First-principles data

rev-vdW-DF2//r2SCAN+rVV10 run on α-cristobalite SiO₂(101) terminated by 4.9 non-geminal single silanol groups per nm², reaction O-GaEt2* + O3 → O-GaEt(OOOEt)* (oxidant's insertion; following O-H* + GaEt3 → O-GaEt2* + C2H6; the grafted Ga is bonded to one O and one OH of the surface), periodic surface cell, 1.63 nm² (remark: not checked against measurements; a barrierless path may exist; a higher saddle may lie on the way; one determinant describes ozone poorly; the saddle covers only a later part of the step) finished: barrier height with respect to the start of the path = 0.00 eV, TS energy vs. separated reactants = -0.71 eV
HSE06-D3(BJ)//r2SCAN+rVV10 run on Ge(100)(2×1) with two H atoms per dimer (one on each Ge), etch step (*Ge)2(*GeH)GeH + H2O(g) + H2O(g) → (*Ge)2GeH(OH) + *GeH2 + H2O(g) (H2O breaking the Ge-Ge dimer bond, with a second H2O as the proton's relay), supercell cross-section 1.28 nm² (remark: r2SCAN+rVV10 missed its lab check on barriers) finished: intrinsic activation barrier (referenced to the adsorbed reactants) = 1.24 eV, overall activation energy (maximum energy rise from any state to any later state, desorption included) = 1.24 eV
rev-vdW-DF2//r2SCAN+rVV10 run on otherwise Cl-passivated Si(001)-(2 × 1) surface, reaction GeH3SiH3(g) → GeH2SiH3* + H* (dissociative adsorption) at the two atoms of one dimer (bare Si and bare Si), slab area 2.36 nm² per cell (remark: r2SCAN+rVV10 missed its lab check on barriers) finished: transition-state energy above the adsorbed reactants = 0.33 eV, energy of the transition state with respect to the infinitely separated reactants = -0.48 eV, reverse activation energy = 1.93 eV